{"formula": "InLa₃Te₂ (101) surface", "sg": "Cmcm, orthorhombic", "xc": "r2SCAN+rVV10", "work function [eV]": 3.0}